formula; system; functional; r_min(Ag–Mo) measured from the solute [angstrom]; Q_Bader(Ag solute) [e]; atomic volume of the Ag solute (Voronoi) [Å^3]
Ag solute atom in the [001]-tilt Σ5 (210) symmetric grain boundary of bcc Mo; optimal segregation site, A = 0.89 nm² per solute atom; r2SCAN meta-GGA; 2.87; -0.51; 18.9